Task: estimate the transition-state theory on HSE06-D3(BJ)//r2SCAN+rVV10 result for the etch step (*O)3Si(CH3) + HCl(g) → (*O)3SiCl + CH4(g) (HCl replacing CH3) on α-cristobalite SiO₂(101) slab terminated by 4.9 single Si–OH groups per nm² of surface (1.63 nm² cell) (remark: r2SCAN+rVV10 missed its lab check on barriers).
Answer: log10 of the rate of crossing the barrier in s⁻¹ (from the gas at 1 Torr, per free site, 25 °C) -26.2, log10 of the rate of crossing the barrier in s⁻¹ (from the gas at 1 Torr, per free site, 250 °C) -13.7, log10 of the rate of crossing the barrier in s⁻¹ (from the gas at 1 Torr, per free site, 600 °C) -7.0, log10 of the rate constant of crossing the barrier in s⁻¹ (from the adsorbed state, 25 °C) -22.4, log10 of the rate constant of crossing the barrier in s⁻¹ (from the adsorbed state, 250 °C) -7.4 and log10 of the rate constant of crossing the barrier in s⁻¹ (from the adsorbed state, 600 °C) 0.5

Q: What does transition-state theory on rev-vdW-DF2//r2SCAN+rVV10 give for the reaction Si2H6(g) → SiH3* + SiH3* (dissociative adsorption; SiH3 goes to the Si adatom and SiH3 to the Si rest atom) at an adatom and the nearest rest atom (bare Si and bare Si) on clean Si(111)-2×2 with adatoms (1.54 nm² cell) (remark: r2SCAN+rVV10 missed its lab check on barriers)?
A: The log10 of the rate of crossing the barrier in s⁻¹ (from the gas at 1 Torr, per free site, 400 °C) is 0.7, the log10 of the rate of crossing the barrier in s⁻¹ (from the gas at 1 Torr, per free site, 600 °C) is 1.1, the log10 of the rate of crossing the barrier in s⁻¹ (from the gas at 1 Torr, per free site, 800 °C) is 1.4, the log10 of the rate of crossing the barrier in s⁻¹ (from the gas at 1 Torr, per free site, 1000 °C) is 1.6, the log10 of the rate constant of crossing the barrier in s⁻¹ (from the adsorbed state, 400 °C) is 7.6 and the log10 of the rate constant of crossing the barrier in s⁻¹ (from the adsorbed state, 600 °C) is 8.5.

Task: estimate the transition-state theory on r2SCAN+rVV10 result for the etch step (*N)Si(OH)3 + H2O(g) → *NH + Si(OH)4(g) (H2O breaking the last Si-N back bond; once the site has reacted with 2 H2O) on β-Si₃N₄(0001) with 6.0 × 10^14 cm⁻² NH₂ and 6.0 × 10^14 cm⁻² NH (1.50 nm² cell) (remark: this method missed its lab check on barriers).
Answer: log10 of the rate of crossing the barrier in s⁻¹ (from the gas at 1 Torr, per free site, 25 °C) -16.9, log10 of the rate of crossing the barrier in s⁻¹ (from the gas at 1 Torr, per free site, 250 °C) -8.9, log10 of the rate of crossing the barrier in s⁻¹ (from the gas at 1 Torr, per free site, 600 °C) -4.5, log10 of the rate constant of crossing the barrier in s⁻¹ (from the adsorbed state, 25 °C) -15.3, log10 of the rate constant of crossing the barrier in s⁻¹ (from the adsorbed state, 250 °C) -3.5 and log10 of the rate constant of crossing the barrier in s⁻¹ (from the adsorbed state, 600 °C) 2.8

Task: estimate the transition-state theory on r2SCAN+rVV10 result for the reaction Ge2H6(g) → GeH3* + GeH3* (dissociative adsorption; GeH3 goes to the Si atom and GeH3 to the Ge atom) at two bonded surface atoms (bare Si and bare Ge) on otherwise hydrogen-terminated Si(110) surface (1.25 nm² cell) (remark: this method missed its lab check on barriers).
Answer: log10 of the rate of crossing the barrier in s⁻¹ (from the gas at 1 Torr, per free site, 400 °C) 1.1, log10 of the rate of crossing the barrier in s⁻¹ (from the gas at 1 Torr, per free site, 600 °C) 1.3, log10 of the rate of crossing the barrier in s⁻¹ (from the gas at 1 Torr, per free site, 800 °C) 1.4, log10 of the rate of crossing the barrier in s⁻¹ (from the gas at 1 Torr, per free site, 1000 °C) 1.5, log10 of the rate constant of crossing the barrier in s⁻¹ (from the adsorbed state, 400 °C) 8.8 and log10 of the rate constant of crossing the barrier in s⁻¹ (from the adsorbed state, 600 °C) 9.7

Task: estimate the transition-state theory on ωB97M-V//r2SCAN+rVV10 with a CCSD(T) cluster correction result for the reaction H2(g) + Cl* → H* + HCl(g) (exchange with a surface group; the two bonds swap partners) at a surface Ge atom on chlorine-terminated Ge(001)-2×1 surface (2.56 nm² cell) (remark: not checked against measurements).
Answer: log10 of the rate of crossing the barrier in s⁻¹ (from the gas at 1 Torr, per free site, 300 °C) -12.1, log10 of the rate of crossing the barrier in s⁻¹ (from the gas at 1 Torr, per free site, 400 °C) -9.7 and log10 of the rate of crossing the barrier in s⁻¹ (from the gas at 1 Torr, per free site, 500 °C) -7.9

Q: What does transition-state theory on RPBE//r2SCAN+rVV10 give for the etch step HF(g) → F (on 3 Pd) + H (on 3 Pd) (HF breaking its H-F bond) on bare Pd(111) (1.05 nm² cell) (remark: not checked against measurements; its electronic state is in doubt)?
A: The log10 of the rate of crossing the barrier in s⁻¹ (from the gas at 1 Torr, per free site, 25 °C) is -12.4, the log10 of the rate of crossing the barrier in s⁻¹ (from the gas at 1 Torr, per free site, 250 °C) is -5.6 and the log10 of the rate of crossing the barrier in s⁻¹ (from the gas at 1 Torr, per free site, 600 °C) is -1.9.

Q: What does transition-state theory on RPBE//r2SCAN+rVV10 give for the etch step SF6(g) → F (on 1 Ti) + SF5 (on 1 O) (SF6 breaking its S-F bond) on bare anatase TiO₂ (101) slab (1.16 nm² cell) (remark: not checked against measurements)?
A: The log10 of the rate of crossing the barrier in s⁻¹ (from the gas at 1 Torr, per free site, 25 °C) is -43.6, the log10 of the rate of crossing the barrier in s⁻¹ (from the gas at 1 Torr, per free site, 250 °C) is -23.6 and the log10 of the rate of crossing the barrier in s⁻¹ (from the gas at 1 Torr, per free site, 600 °C) is -12.8.

Task: estimate the transition-state theory on r2SCAN+rVV10 result for the reaction Al(CH3)3(g) + H* → Al(CH3)2* + CH4(g) (exchange with a surface group; the molecule's C atom bonds to the surface group's H atom, and the rest of the molecule stays on the surface) at a surface Ga atom on GaN (0001) face covered with adsorbed hydrogen (H on three top atoms in four, 1.05 nm² cell) (remark: not checked against measurements; other bonds change too).
Answer: log10 of the rate of crossing the barrier in s⁻¹ (from the gas at 1 Torr, per free site, 700 °C) -2.9, log10 of the rate of crossing the barrier in s⁻¹ (from the gas at 1 Torr, per free site, 900 °C) -2.4 and log10 of the rate of crossing the barrier in s⁻¹ (from the gas at 1 Torr, per free site, 1100 °C) -2.1

Task: estimate the transition-state theory on rev-vdW-DF2//r2SCAN+rVV10 result for the reaction SiH4(g) + H* → SiH3* + H2(g) (exchange with a surface group; the molecule's Si atom gives one of its own H atoms to the leaving group, and takes the surface's) at a surface Si atom on Si₀.₇₅Ge₀.₂₅(001)-2×1 with H surface coverage, in-plane lattice constant fixed to that of Si (ε = −1.0%) (2.36 nm² cell) (remark: not checked against measurements; one random arrangement of the alloy).
Answer: log10 of the rate of crossing the barrier in s⁻¹ (from the gas at 1 Torr, per free site, 400 °C) -10.6, log10 of the rate of crossing the barrier in s⁻¹ (from the gas at 1 Torr, per free site, 600 °C) -7.0, log10 of the rate of crossing the barrier in s⁻¹ (from the gas at 1 Torr, per free site, 800 °C) -4.7 and log10 of the rate of crossing the barrier in s⁻¹ (from the gas at 1 Torr, per free site, 1000 °C) -3.0

Q: What does transition-state theory on ωB97M-V//r2SCAN+rVV10 give for the ligand transfer F* + TiCl4 → Cl* + TiFCl3, which hands Cl to the added Al atom (originally bonded to 5 F) on α-AlF₃(01-12) with one extra AlF₃ formula unit (1.92 nm² cell) (remark: r2SCAN+rVV10 missed its lab check on barriers; a higher saddle may lie on the way; a lower path may exist; the barrier may be largely the molecule's release from another site)?
A: The log10 of the rate of crossing the barrier in s⁻¹ (from the gas at 1 Torr, per free site, 350 °C) is -0.5, the log10 of the rate constant of crossing the barrier in s⁻¹ (from the adsorbed state, 150 °C) is -6.8, the log10 of the rate constant of crossing the barrier in s⁻¹ (from the adsorbed state, 250 °C) is -2.9 and the log10 of the rate constant of crossing the barrier in s⁻¹ (from the adsorbed state, 350 °C) is -0.2.

Q: What does transition-state theory on rev-vdW-DF2//r2SCAN+rVV10 give for the reaction CH3(g) + H* → CH4(g) (abstraction by a radical) at a surface Si atom on H-terminated 4H-SiC(11-20) (1.07 nm² cell) (remark: r2SCAN+rVV10 missed its lab check on barriers)?
A: The log10 of the rate of crossing the barrier in s⁻¹ (from the gas at 1 Torr, per free site, 1100 °C) is 4.2, the log10 of the rate of crossing the barrier in s⁻¹ (from the gas at 1 Torr, per free site, 1350 °C) is 4.3 and the log10 of the rate of crossing the barrier in s⁻¹ (from the gas at 1 Torr, per free site, 1600 °C) is 4.4.

Q: What does transition-state theory on RPBE//r2SCAN+rVV10 give for the ligand transfer Cl* + HCOOH → HCOO* + HCl, which hands HCOO to a top Ni atom (originally bonded to 5 Cl) on NiCl₂(10-14) (1.44 nm² cell) (remark: r2SCAN+rVV10 missed its lab check on barriers; a lower path may exist; the products lie above the transition state)?
A: The log10 of the rate of crossing the barrier in s⁻¹ (from the gas at 1 Torr, per free site, 150 °C) is -10.8, the log10 of the rate of crossing the barrier in s⁻¹ (from the gas at 1 Torr, per free site, 250 °C) is -8.5, the log10 of the rate of crossing the barrier in s⁻¹ (from the gas at 1 Torr, per free site, 350 °C) is -7.0, the log10 of the rate constant of crossing the barrier in s⁻¹ (from the adsorbed state, 150 °C) is -1.7, the log10 of the rate constant of crossing the barrier in s⁻¹ (from the adsorbed state, 250 °C) is 1.1 and the log10 of the rate constant of crossing the barrier in s⁻¹ (from the adsorbed state, 350 °C) is 3.0.